Computed values

Calculations on antiperovskite Mn4N [Pm-3m] with r²SCAN yield a density of states within about 0.4 eV of the Fermi level of 0.791 states/eV per atom, a spin polarisation near the Fermi level of -50.12 % and a largest spin moment on one atom of 3.970 μB. In experiments on it, the ordered moment is 3.9 μB (for Mn, corner site, neutron diffraction).
With HSE06, we obtain for CaCo2GeP [#107] (on the lattice of SrCo2GeP) a theoretical band gap of 0.00 eV.
With PET-OMat-S (machine-learned potential), we obtain for Ga5N3Sb2 [#160] a volume of 17.5 Å³ per atom.
Calculations on AuBr2Cs2IRb2 [#65] with optB88-vdW (remark: doubtful: it includes the strain energy of another functional's geometry) yield an energy of mixing from Cs2Rb2AuBr3 and Cs2Rb2AuI3 in the Cmmm structure of 10.09 meV/atom.